Relaxed structures from a DFT study of the gas-phase ligand exchange Ta(CH3)2F3 + Al(CH3)3 → Ta(CH3)3F2 + Al(CH3)2F

They can include metastable forms and fragments. Learned potentials proposed many of the starting structures.

A free molecule (2 C, 3 F, 6 H and 1 Ta atoms, singlet), relaxed in ωB97X-D3(BJ):
12
pbc="F F F"
Ta -0.531 0.469 0.237
C 1.046 -0.217 1.503
H 1.65 -0.901 0.877
H 0.671 -0.788 2.366
H 1.698 0.603 1.84
C -0.475 -0.288 -1.758
H 0.428 -0.928 -1.805
H -1.349 -0.914 -1.994
H -0.363 0.511 -2.506
F 0.601 1.871 -0.324
F -1.52 -1.059 0.734
F -1.856 1.644 0.83

The products' complex (1 Al, 5 C, 3 F, 15 H and 1 Ta atoms, singlet), relaxed in ωB97X-D3(BJ):
25
pbc="F F F"
Ta 1.239 -0.791 -0.229
C 2.149 -1.097 1.688
H 3.085 -1.67 1.621
H 1.443 -1.632 2.347
H 2.355 -0.12 2.16
C 2.005 0.934 -1.246
H 3.075 1.013 -0.983
H 1.482 1.848 -0.923
H 1.911 0.848 -2.34
F 2.63 -1.75 -1.011
F -0.537 0.165 -1.262
F -0.072 0.182 1.084
Al -1.44 0.894 0.079
C -1.289 2.833 0.096
H -1.702 3.257 1.028
H -1.859 3.283 -0.736
H -0.251 3.192 0.006
C -0.047 -2.405 -0.808
H -1.056 -2.28 -0.383
H -0.139 -2.49 -1.902
H 0.403 -3.333 -0.412
C -3.081 -0.076 0.47
H -3.832 0.079 -0.324
H -3.538 0.278 1.411
H -2.934 -1.164 0.568

The reactants' complex (1 Al, 5 C, 3 F, 15 H and 1 Ta atoms, singlet), relaxed in ωB97X-D3(BJ):
25
pbc="F F F"
Ta -0.27 2.136 0.725
C 1.418 1.387 1.765
H 2.216 1.291 1.004
H 1.239 0.392 2.199
H 1.759 2.089 2.542
C -0.099 2.225 -1.389
H 0.981 2.248 -1.626
H -0.555 1.359 -1.89
H -0.548 3.159 -1.765
F 0.419 3.864 0.842
F -0.915 0.297 0.559
F -1.856 2.572 1.593
Al -0.396 -1.48 -0.216
C -1.722 -1.56 -1.667
H -2.756 -1.457 -1.294
H -1.575 -0.789 -2.444
H -1.672 -2.534 -2.186
C 1.47 -1.078 -0.734
H 1.818 -1.879 -1.412
H 2.173 -1.066 0.116
H 1.607 -0.138 -1.298
C -0.649 -2.58 1.393
H -1.698 -2.594 1.735
H -0.361 -3.631 1.208
H -0.031 -2.233 2.24
